DFT results

Crystal	Symmetry	Case	Functional	Result
Ti₂SrBaO₆	P4mm	uniaxially strained by -1.6% along [110]	PBEsol	electron effective mass m* 0.57 m₀
NaKH₄N₂	Pm	pressure: 4.5 GPa	r2SCAN	longest N–neighbour distance in the first coordination sphere 1.022 angstrom; relative volume change -18.59 %